First-principles data

compound	symmetry	case	theory	remark	result
gaseous Se(NH2)(OtBu)	-	name: amido(tert-butoxo)selenium	PBE0-D3(BJ)//ωB97X-D3(BJ)	not checked against measurements	ionization energy without geometry relaxation 8.33 eV; adiabatic IE 7.69 eV; electron affinity (adiabatic) 0.29 eV; vertical detachment energy of the anion 2.07 eV
low quartz (silicon dioxide)	-	substitutional carbon on the silicon site neighboring substitutional magnesium on the silicon site, lowest-energy configuration for each charge state	r²SCAN	depends on the cell's size; not checked against measurements	pressure coefficient of ε(0/-1) − E_V 88 meV/GPa; pressure coefficient of E_C − ε(0/-1) 5 meV/GPa
amorphous In-Ga-Zn-O (In:Ga:Zn = 3:1:2)	-	In atom (with a share of the trapped electrons; neighbours O at 2.06, 2.15 and 2.16 Å; nearest metal In at 2.87 Å; 1.28 Å from the defect) at an O vacancy with one H 4.0 Å away (charge -1; as H on metal; the missing O was bonded to 2 In and 2 Zn; the metals nearest to the vacant site are In at 1.3 Å, In at 1.7 Å, In at 2.8 Å, Zn at 3.8 Å and Ga at 3.8 Å)	LAK ΔSCF on r2SCAN geometries	not checked against measurements; a learned potential made the glass; metals trap two of the electrons, and in HSE06 such forms are almost never as stable as charge +1; without the cell's charged background, about 0.2 eV higher per unit of positive charge	ΔE_B(In 3d) with respect to the pristine-film In average -0.55 eV
zinc-blende CdS	F-43m	interstitial Ni	HSE06	a lower state may be missing; this method missed its lab check on levels	0–0 transition energy for electron capture starting from charge state +2 1.35 eV; relaxation energy E_rel (electron capture, initial charge +2) 0.49 eV; average vibrational quantum for electron capture by a centre of charge +2 23 meV; lower limit on the Huang–Rhys factor for electron capture by a center of charge +2 21.0; classical barrier for nonradiative electron capture in the +2 charge state 0.38 eV; vertical emission energy for radiative electron capture by the +2 state 0.86 eV